Computed values

| formula | symmetry | case | functional | remark | substitution energy [eV] |
|---|---|---|---|---|---|
| MgV2O4 | Imma | Sb-on-Mg substitution, substituted fraction x = 1/4 | HSE06 | doubtful: it includes the strain energy of another functional's geometry | 6.87 |
| Au12CuIn3 | P4/mmm | Sn-on-In substitution (site 1 of 2), substituted fraction x = 1/6 | r2SCAN+SOC | doubtful: it includes the strain energy of another functional's geometry | 0.70 |
| Li2BrI | Cm | Cl-on-Br substitution (site 1 of 2), substituted fraction x = 1/12 | HSE06 | - | -0.39 |
| Mg3Cd3S2Se4 | P3m1 | As-on-S substitution (next to 4 Mg), substituted fraction x = 1/8 | GAM | doubtful: it includes the strain energy of another functional's geometry | 3.12 |
| BeCd3Te4 | P-43m | Ga-on-Cd substitution, substituted fraction x = 1/12 | HSE06 | doubtful: it includes the strain energy of another functional's geometry | 1.40 |
| NiAu7 | Fm-3m | Pd-on-Au substitution (next to 10 Au and 2 Ni), substituted fraction x = 1/28 | PBEsol | - | -0.29 |
| Sn2BiTaO6 | R3 | Al-on-Sn substitution (site 2 of 2), substituted fraction x = 1/8 | PBEsol | doubtful: it includes the strain energy of another functional's geometry | -1.35 |
| Ti6PtAu | Pm-3 | Zn-on-Au substitution, substituted fraction x = 1/4 | r2SCAN+SOC | - | 1.20 |